Zr8O3N (C2/m) / r2SCAN meta-GGA / ρ 6.77 g/cm3 / decomposition energy (negative if stable) 56 meV atom⁻¹ / cohesive energy Ec 6.68 eV atom⁻¹ / Fermi-level density of states 0.27 per eV per atom